Simulation summary

## tetragonal (P42/nmc) ZrO$_2$:Ga with Ga at a cation-site fraction of 6.25% and compensating V_O at an O-site fraction of 1.56%, no applied stress, one SQS realization with cell contents Zr$_{30}$Ga$_2$O$_{63}$
r²SCAN+rVV10 results
remark: this method missed its lab check
one third of the trace of the static dielectric tensor at fixed strain: 41.2
lowest eigenvalue of the clamped static dielectric tensor: 19.2
intermediate principal low-frequency dielectric constant at constant strain, ionic plus electronic: 48.7
greatest principal value of the static relative permittivity tensor at zero strain change: 55.8